Calculated properties

Within r2SCAN, monoclinic Nb₄Ru₅Ag [C2/m] is found to have an average distance from the Ag site to its 12 nearest neighbors of 2.864 Å.
Within PBEsol, Ni4AgSn [C2/m] is found to have an average distance from the Ag site to its 12 nearest neighbors of 2.635 Å.
Within PBEsol, monoclinic Mn₃Ag₅ [P2/m] is found to have an average distance from the Ag site to its 12 nearest neighbors of 2.820 Å.
monoclinic Pd₅Ag₄ [C2/m] was studied in r2SCAN, where its average distance from the Ag site to its 12 nearest neighbors equals 2.827 Å.
Within PBEsol, monoclinic Co₂AgPd [P2₁/m] is found to have an average distance from the Ag site to its 12 nearest neighbors of 2.737 Å.
VAg [P21/m] was studied in PBEsol, where its average distance from the Ag site to its 12 nearest neighbors equals 2.819 Å.
Within r2SCAN, monoclinic Mn₂Au₄Ag₃ [C2/m] is found to have an average distance from the Ag site to its 12 nearest neighbors of 2.885 Å.
monoclinic TiPd₂Ag₄ [C2/m] was studied in r2SCAN, where its average distance from the Ag site to its 12 nearest neighbors equals 2.864 Å.